Calculated properties

| compound | symmetry | system | theory | E_C − E_D (DD-RSH-CAM) [eV] | defect acceptor ionization energy E_A − E_V from DD-RSH-CAM [eV] | DD-RSH-CAM energy separation between the deepest defect level and the nearer of the VBM and CBM [eV] |
|---|---|---|---|---|---|---|
| BaIn2O4 | P21/m | interstitial H | the study of a defect in DD-RSH-CAM (on r2SCAN's structures) | 0.37 | 4.77 | 0.37 |